compound; case; theory; remark; stable charge state q at E_F = E_V (amorphous InGaZnO₄) [e]; stable defect charge for the Fermi level at the bottom of the conduction band of amorphous InGaZnO₄ [e]
Fe on Ga's site near the interface of amorphous SiO2 on amorphous InGaZnO4 (model 2); 4.1 Å into the amorphous InGaZnO4 from interface 1; TASK; "one site in one model; shallow levels aren't counted"; 1; 0.00
N on O's site with added H near the interface of amorphous Al2O3 on amorphous InGaZnO4; 2.5 Å into the amorphous InGaZnO4 from interface 1; TASK; "one site in one model; shallow levels aren't counted; the passivant doesn't stay bonded at the defect; includes a wider rearrangement of the stack"; 4; 0.00